{"formula": "Ti at the Σ = 9 (221)[1-10] symmetric tilt grain boundary in fcc Rh", "case": "1.15 solute atoms/nm²", "xc": "RPBE", "remark": "the same calculation in r2SCAN missed its lab check", "segregation energy at the most stable site, relative to the most stable site in bulk Rh (negative = bound) [eV]": -0.16}